Simulation summary

We ran PBEsol on CoRu (R-3m, #166) (remark: not the ground state) and found that its mass per unit volume is 11.21 g/cm³, its average nearest-neighbor distance ⟨d_NN⟩ is 2.540 Å, its lattice parameter a is 2.578 Å, its c-axis lattice parameter is 12.35 Å and its ⟨d⟩ from the Ru site to its 12 NNs is 2.559 Å.
When InFe2Tm (Fm-3m, #225) is calculated with PBEsol, the mass per unit volume is 10.10 g/cm³, the average nearest-neighbor distance ⟨d_NN⟩ is 2.764 Å, the lattice parameter a is 6.383 Å and the ⟨d⟩ from the Fe site to its 8 NNs is 2.764 Å.
When CoFeB2 (Amm2) is calculated with PBE, the mass per unit volume is 7.195 g/cm³, the average nearest-neighbor distance ⟨d_NN⟩ is 1.968 Å, the lattice parameter a is 3.004 Å, the lattice parameter b is 2.867 Å, the c-axis lattice parameter is 7.310 Å and the ⟨d⟩ from the Fe site to its 7 NNs is 2.125 Å.
We ran PBEsol on HfZrO4 (I41/a) and found that its mass per unit volume is 8.380 g/cm³, its average nearest-neighbor distance ⟨d_NN⟩ is 2.064 Å, its lattice parameter a is 5.057 Å, its c-axis lattice parameter is 10.34 Å and its ⟨d⟩ from the Zr site to its 4 NNs is 2.073 Å.
When ZrCaSb2 (R-3m, #166) is calculated with PBE, the mass per unit volume is 5.501 g/cm³, the average nearest-neighbor distance ⟨d_NN⟩ is 3.003 Å, the lattice parameter a is 4.209 Å, the c-axis lattice parameter is 22.13 Å and the ⟨d⟩ from the Sb site to its 6 NNs is 3.053 Å.
We ran PBEsol on Ni6CoPd (P4/mmm, #123) and found that its mass per unit volume is 9.791 g/cm³, its average nearest-neighbor distance ⟨d_NN⟩ is 2.450 Å, its lattice parameter a is 3.533 Å, its c-axis lattice parameter is 7.031 Å and its ⟨d⟩ from the Pd site to its 12 NNs is 2.534 Å.
We ran PBE+D3(BJ) on V2S3Se (P-6m2, #187) (P-6m2 ordering, 20% unlike pairs) and found that its mass per unit volume is 4.474 g/cm³, its average nearest-neighbor distance ⟨d_NN⟩ is 2.361 Å, its lattice parameter a is 3.173 Å and its c-axis lattice parameter is 23.58 Å.
We ran r2SCAN on Pt3ScB (Pm-3m, #221) and found that its mass per unit volume is 14.04 g/cm³, its average nearest-neighbor distance ⟨d_NN⟩ is 2.291 Å, its lattice parameter a is 4.232 Å and its ⟨d⟩ from the Pt site to its 2 NNs is 2.116 Å.
When In4As3N (P-43m, #215) is calculated with PBE, the mass per unit volume is 5.650 g/cm³, the average nearest-neighbor distance ⟨d_NN⟩ is 2.424 Å, the lattice parameter a is 5.898 Å and the ⟨d⟩ from the N site to its 4 NNs is 2.285 Å.
Experiment gives HfCl4 (P2/c) a density of 3.9 g/cm³. We ran PBE+D3(BJ) on HfCl4 (C2/c, #15) and found that its mass per unit volume is 3.871 g/cm³, its average nearest-neighbor distance ⟨d_NN⟩ is 2.384 Å, its lattice parameter a is 12.04 Å, its c-axis lattice parameter is 6.229 Å, its lattice angle β of the conventional cell is 90.24 ° and its ⟨d⟩ from the Hf site to its 6 NNs is 2.485 Å.
We ran PBEsol on Zn3STe2 (P3m1, #156) and found that its mass per unit volume is 5.384 g/cm³, its average nearest-neighbor distance ⟨d_NN⟩ is 2.469 Å, its lattice parameter a is 4.128 Å, its c-axis lattice parameter is 10.10 Å and its ⟨d⟩ from the Zn site to its 4 NNs is 2.531 Å.
We ran PBEsol on Ga2Cd4O7 (P63/mmc, #194) and found that its mass per unit volume is 6.583 g/cm³, its average nearest-neighbor distance ⟨d_NN⟩ is 2.084 Å, its lattice parameter a is 3.360 Å, its c-axis lattice parameter is 36.18 Å and its ⟨d⟩ from the Cd site to its 4 NNs is 2.155 Å.